Calculated properties

Si2N2O (Cmc21), O on N's site next to a vacancy of N, in its lowest form at each charge | DD-r2SCAN (remark: the supercell may bias an open shell's anisotropy; not checked against measurements) | algebraically smallest eigenvalue of Pij, the elastic dipole tensor, in the -1 charge state with EF at the valence-band edge (positive if the crystal expands): -9.4 eV | intermediate principal value of the elastic dipole tensor (positive = expansive) for charge state -1, Fermi level at the VBM: 2.0 eV | largest principal value of the elastic dipole tensor in charge state -1 with the Fermi level at the VBM (positive for lattice expansion): 15.6 eV
monoclinic Ga2O3, Ga vacancy adjacent to an Al substitutional on Ga (VGa–AlGa), lowest-energy structure on the migration pathway | DFT (r2SCAN) (remark: depends on the cell's size; a rival form or path lies close; not checked against measurements) | algebraically smallest eigenvalue of Pij, the elastic dipole tensor, in the -3 charge state with EF at the valence-band edge (positive if the crystal expands): -10.4 eV | intermediate principal value of the elastic dipole tensor (positive = expansive) for charge state -3, Fermi level at the VBM: 4.9 eV | largest principal value of the elastic dipole tensor in charge state -3 with the Fermi level at the VBM (positive for lattice expansion): 7.0 eV